First-principles data

[GGA-PBE] MgZn5O6 in P31m, -2.25% biaxial strain in the (0001) plane, other dimensions held: calculated E_g = 1.18 eV
[GGA-PBEsol] Zn4Te2SSe in C2, No. 5, C2 ordered phase: directionally averaged hole effective mass (harmonic mean) = 0.270 m0, total energy with respect to the Amm2-ordered phase = -2.152 meV per atom
[MACE-MPA-0 (machine-learned potential)] Al2InGaN4 in P2/m, No. 10: isotropic shear modulus μ (Hill approximation) = 125.6 GPa, VRH Young's modulus = 319.2 GPa, Poisson's ratio (Voigt–Reuss–Hill average) = 0.271, longitudinal wave velocity of the polycrystalline aggregate = 8.084 km s⁻¹, S-wave velocity of the polycrystalline material = 4.531 km s⁻¹, θ_D^el = 697.0 K
[rSCAN] VWN2 in P3m1 (remark: doubtful: it includes the strain energy of another functional's geometry): enthalpy of formation = -0.66 eV per atom